Simulation summary

Q: What does r2SCAN+rVV10 give for the reaction O-SiH3* + H2O + H2O → O-SiH2(OH)* + H2 + H2O (co-reactant's ligand exchange; following O-H* + SiH3(NiPr2) → O-SiH3* + HNiPr2; the grafted Si is bonded to one O of the surface) on silanol-terminated SiO2(101) in the α-cristobalite structure, α_OH = 4.9 OH/nm² (single silanols only) (A = 1.63 nm² per surface cell)?
A: The length of the new Si-O bond in the product is 1.62 Å.